According to RPBE//rev-vdW-DF2, an adsorption layer of CHC on the (10-11) facet of hexagonal MoSi2 with silicon termination (periodic surface cell of 1.07 square nanometres) (remark: not checked against measurements; lies above a mixture of thinner and denser layers in rev-vdW-DF2) has an average formation energy per adsorbate at a coverage of 5.6 nm⁻², relative to gas-phase CH4 and H2 of 3.61 eV.
According to rev-vdW-DF2, an adlayer of Cp on Si-terminated TiSi(210) (axes b < c < a) (periodic surface cell of 0.97 square nanometres) (remark: not checked against measurements) has an average formation energy per adsorbate at a coverage of 1.0 nm⁻², relative to gas-phase CH4 and H2 of 4.60 eV.
At the RPBE//rev-vdW-DF2 level, CH3C/NiSi(111), Ni/Si-terminated surface (periodic surface cell of 1.16 square nanometres) (remark: not checked against measurements) shows an average formation energy per adsorbate at a coverage of 0.9 nm⁻², relative to gas-phase CH4 and H2 of 2.20 eV, an average formation energy per adsorbate at a coverage of 3.5 nm⁻², relative to gas-phase CH4 and H2 of 2.39 eV and an average formation energy per adsorbate at a coverage of 5.2 nm⁻², relative to gas-phase CH4 and H2 of 2.47 eV.
At the rev-vdW-DF2 level, an adlayer of dmpd on Ru(10-15) (1.69 nm² cell, dmpd: 2,4-dimethylpentadienyl) (remark: not checked against measurements) shows an average formation energy per adsorbate at a coverage of 0.6 nm⁻², relative to gas-phase CH4 and H2 of 3.18 eV, an average formation energy per adsorbate at a coverage of 1.2 nm⁻², relative to gas-phase CH4 and H2 of 3.35 eV, an average formation energy per adsorbate at a coverage of 1.8 nm⁻², relative to gas-phase CH4 and H2 of 3.76 eV and an average formation energy per adsorbate at a coverage of 2.4 nm⁻², relative to gas-phase CH4 and H2 of 4.23 eV.
According to r²SCAN+rVV10//rev-vdW-DF2, CH3O/NiAl(110), Al/Ni-terminated surface (periodic surface cell of 0.94 square nanometres) (remark: not checked against measurements; the surface itself rearranges; at best metastable in rev-vdW-DF2) has an adsorbate formation energy, averaged over all adsorbates at 11.7/nm², with respect to CH4(g), H2O(g) and H2(g) of 0.69 eV.
At the optB88-vdW//rev-vdW-DF2 level, the CH adlayer on the Si-terminated CoSi2(111) surface (periodic surface cell of 1.12 square nanometres) (remark: not checked against measurements; the surface itself rearranges) shows an average formation energy per adsorbate at a coverage of 8.1 nm⁻², relative to gas-phase CH4 and H2 of 1.53 eV, an average formation energy per adsorbate at a coverage of 9.9 nm⁻², relative to gas-phase CH4 and H2 of 1.55 eV and an average formation energy per adsorbate at a coverage of 10.8 nm⁻², relative to gas-phase CH4 and H2 of 1.57 eV.
At the optB88-vdW//rev-vdW-DF2 level, a layer of adsorbed N(CH3)2 on Si-terminated C49 TiSi2(021) (lattice parameters a < c < b) (periodic surface cell of 1.36 square nanometres) (remark: not checked against measurements) shows an adsorbate formation energy, averaged over all adsorbates at 5.2/nm², with respect to CH4(g), NH3(g) and H2(g) of 1.24 eV and an adsorbate formation energy, averaged over all adsorbates at 5.9/nm², with respect to CH4(g), NH3(g) and H2(g) of 1.48 eV.
According to r²SCAN+rVV10//rev-vdW-DF2, an adlayer of EtCp on Al/Ir-terminated IrAl(110) (1.79 nm² cell) (remark: not checked against measurements) has an average formation energy per adsorbate at a coverage of 0.6 nm⁻², relative to gas-phase CH4 and H2 of 6.36 eV, an average formation energy per adsorbate at a coverage of 1.1 nm⁻², relative to gas-phase CH4 and H2 of 6.36 eV, an average formation energy per adsorbate at a coverage of 1.7 nm⁻², relative to gas-phase CH4 and H2 of 6.46 eV, an average formation energy per adsorbate at a coverage of 2.2 nm⁻², relative to gas-phase CH4 and H2 of 6.52 eV, an average formation energy per adsorbate at a coverage of 2.8 nm⁻², relative to gas-phase CH4 and H2 of 6.72 eV and an average formation energy per adsorbate at a coverage of 3.9 nm⁻², relative to gas-phase CH4 and H2 of 6.97 eV.
At the r²SCAN+rVV10//rev-vdW-DF2 level, Cl adatom layer on the (111) face of nickel (periodic surface cell of 0.85 square nanometres) (remark: not checked against measurements; lies above a mixture of thinner and denser layers in rev-vdW-DF2) shows a mean formation energy per adsorbate at 11.8 per nm², against Cl2(g) of -1.66 eV.
According to optB88-vdW//rev-vdW-DF2, an adsorbate layer of CH on Si-terminated RhSi(011) with the MnP structure (axes c > a > b) (periodic surface cell of 1.58 square nanometres) (remark: not checked against measurements) has an average formation energy per adsorbate at a coverage of 0.6 nm⁻², relative to gas-phase CH4 and H2 of 2.03 eV.
According to RPBE//rev-vdW-DF2, I-covered Al3Ta(110) surface with Al termination (atomic I adlayer) (periodic surface cell of 1.4 square nanometres) (remark: not checked against measurements) has a mean formation energy per adsorbate at 0.7 per nm², against I2(g) of -1.50 eV, a mean formation energy per adsorbate at 1.4 per nm², against I2(g) of -1.46 eV, a mean formation energy per adsorbate at 2.9 per nm², against I2(g) of -1.38 eV, a mean formation energy per adsorbate at 4.3 per nm², against I2(g) of -1.32 eV, a mean formation energy per adsorbate at 5.0 per nm², against I2(g) of -1.17 eV and a mean formation energy per adsorbate at 5.7 per nm², against I2(g) of -1.05 eV.
At the optB88-vdW//rev-vdW-DF2 level, O-covered NbSi2(10-12) surface with Si termination (atomic O adlayer) (periodic surface cell of 1.53 square nanometres) (remark: not checked against measurements; the surface itself rearranges; at best metastable in rev-vdW-DF2; may be far too high, as forms that rebuild the surface were set aside) shows a mean formation energy per adsorbate at 21.5 per nm², against O2(g) of -3.67 eV.
According to RPBE//rev-vdW-DF2, Cl-covered TaSi2(10-12) surface with Si termination (atomic Cl adlayer) (periodic surface cell of 1.53 square nanometres) (remark: not checked against measurements) has a mean formation energy per adsorbate at 0.7 per nm², against Cl2(g) of -1.81 eV, a mean formation energy per adsorbate at 2.6 per nm², against Cl2(g) of -1.80 eV, a mean formation energy per adsorbate at 3.9 per nm², against Cl2(g) of -1.80 eV, a mean formation energy per adsorbate at 5.2 per nm², against Cl2(g) of -1.80 eV and a mean formation energy per adsorbate at 6.5 per nm², against Cl2(g) of -1.74 eV.
According to optB88-vdW//rev-vdW-DF2, the Mo/N-terminated (001) surface of β-phase Mo2N with a layer of adsorbed H atoms (periodic surface cell of 1.08 square nanometres) (remark: not checked against measurements; at best metastable in rev-vdW-DF2) has a mean formation energy per adsorbate at 16.7 per nm², against H2(g) of -0.16 eV, a mean formation energy per adsorbate at 20.4 per nm², against H2(g) of -0.09 eV, a mean formation energy per adsorbate at 22.2 per nm², against H2(g) of -0.05 eV and a mean formation energy per adsorbate at 23.1 per nm², against H2(g) of -0.01 eV.
At the rev-vdW-DF2 level, an adlayer of Me-amd on Co/Si-terminated CoSi(100) (1.56 nm² cell, Me-amd: N,N'-dimethylacetamidinate) (remark: not checked against measurements; a forced packing, past saturation) shows an adsorbate formation energy, averaged over all adsorbates at 5.1/nm², with respect to CH4(g), NH3(g) and H2(g) of 4.56 eV.
At the rev-vdW-DF2 level, P adatom layer on the (110) face of molybdenum (periodic surface cell of 1.12 square nanometres) shows an average formation energy per adsorbate at a coverage of 0.9 nm⁻², relative to gas-phase PH3 and H2 of -2.44 eV, an average formation energy per adsorbate at a coverage of 2.7 nm⁻², relative to gas-phase PH3 and H2 of -2.50 eV, an average formation energy per adsorbate at a coverage of 5.3 nm⁻², relative to gas-phase PH3 and H2 of -2.22 eV, an average formation energy per adsorbate at a coverage of 8.0 nm⁻², relative to gas-phase PH3 and H2 of -1.98 eV, an average formation energy per adsorbate at a coverage of 10.7 nm⁻², relative to gas-phase PH3 and H2 of -1.71 eV and an average formation energy per adsorbate at a coverage of 12.5 nm⁻², relative to gas-phase PH3 and H2 of -1.54 eV.
According to optB88-vdW//rev-vdW-DF2, NH/PtSi(011), Si-terminated (axes b < a < c) (periodic surface cell of 1.58 square nanometres) (remark: not checked against measurements; the surface itself rearranges; lies above a mixture of thinner and denser layers in rev-vdW-DF2; may be far too high, as forms that rebuild the surface were set aside) has an average formation energy per adsorbate at a coverage of 2.5 nm⁻², relative to gas-phase NH3 and H2 of 0.32 eV.
At the rev-vdW-DF2 level, an adlayer of Cp on Al-terminated Al3Ti(110) (1.4 nm² cell) (remark: not checked against measurements; the surface itself rearranges; a forced packing, past saturation) shows an average formation energy per adsorbate at a coverage of 6.4 nm⁻², relative to gas-phase CH4 and H2 of 6.62 eV.
According to rev-vdW-DF2, an adlayer of dmap on Al-terminated θ-CuAl2(001) (1.46 nm² cell, dmap: 1-dimethylamino-2-propoxide) (remark: not checked against measurements) has an average formation energy ΔE_form per adsorbed species at 0.7 adsorbates/nm², with gaseous CH4, H2O, NH3 and H2 as references of 2.07 eV, an average formation energy ΔE_form per adsorbed species at 1.4 adsorbates/nm², with gaseous CH4, H2O, NH3 and H2 as references of 2.19 eV, an average formation energy ΔE_form per adsorbed species at 2.1 adsorbates/nm², with gaseous CH4, H2O, NH3 and H2 as references of 2.41 eV, an average formation energy ΔE_form per adsorbed species at 2.7 adsorbates/nm², with gaseous CH4, H2O, NH3 and H2 as references of 2.57 eV, an average formation energy ΔE_form per adsorbed species at 3.4 adsorbates/nm², with gaseous CH4, H2O, NH3 and H2 as references of 2.86 eV and an average formation energy ΔE_form per adsorbed species at 4.1 adsorbates/nm², with gaseous CH4, H2O, NH3 and H2 as references of 3.03 eV.
At the optB88-vdW//rev-vdW-DF2 level, an adlayer of Me-amd on Co(0001) (0.85 nm² cell, Me-amd: N,N'-dimethylacetamidinate) (remark: not checked against measurements) shows an adsorbate formation energy, averaged over all adsorbates at 1.2/nm², with respect to CH4(g), NH3(g) and H2(g) of 3.04 eV, an adsorbate formation energy, averaged over all adsorbates at 2.4/nm², with respect to CH4(g), NH3(g) and H2(g) of 3.08 eV and an adsorbate formation energy, averaged over all adsorbates at 3.5/nm², with respect to CH4(g), NH3(g) and H2(g) of 3.32 eV.
At the r²SCAN+rVV10//rev-vdW-DF2 level, OH/HfN(100), Hf/N-terminated surface (periodic surface cell of 1.03 square nanometres) (remark: not checked against measurements; the surface itself rearranges; lies above a mixture of thinner and denser layers in rev-vdW-DF2; the program warned about an electronic state) shows an average formation energy per adsorbate at a coverage of 10.7 nm⁻², relative to gas-phase H2O and H2 of -2.00 eV.
According to rev-vdW-DF2, HCOO on Rh(211) (periodic surface cell of 1.07 square nanometres) has an adsorbate formation energy, averaged over all adsorbates at 0.9/nm², with respect to H2O(g), CH4(g) and H2(g) of 0.70 eV, an adsorbate formation energy, averaged over all adsorbates at 2.8/nm², with respect to H2O(g), CH4(g) and H2(g) of 0.72 eV, an adsorbate formation energy, averaged over all adsorbates at 3.7/nm², with respect to H2O(g), CH4(g) and H2(g) of 0.82 eV, an adsorbate formation energy, averaged over all adsorbates at 4.7/nm², with respect to H2O(g), CH4(g) and H2(g) of 0.87 eV, an adsorbate formation energy, averaged over all adsorbates at 5.6/nm², with respect to H2O(g), CH4(g) and H2(g) of 0.91 eV and an adsorbate formation energy, averaged over all adsorbates at 6.6/nm², with respect to H2O(g), CH4(g) and H2(g) of 1.10 eV.
At the RPBE//rev-vdW-DF2 level, layer of H adatoms on the Si-terminated (112) surface of tetragonal WSi2 (periodic surface cell of 1.24 square nanometres) (remark: not checked against measurements) shows a mean formation energy per adsorbate at 16.9 per nm², against H2(g) of -0.06 eV.
According to RPBE//rev-vdW-DF2, the Al-terminated (110) facet of γ-phase TiAl with adsorbed Ti atoms (periodic surface cell of 1.37 square nanometres) (remark: not checked against measurements; lies above a mixture of thinner and denser layers in rev-vdW-DF2; the program warned about an electronic state) has an integral formation energy per adsorbate at 7.3 nm⁻², Ti(s) reference of 0.25 eV and an integral formation energy per adsorbate at 8.8 nm⁻², Ti(s) reference of 0.23 eV.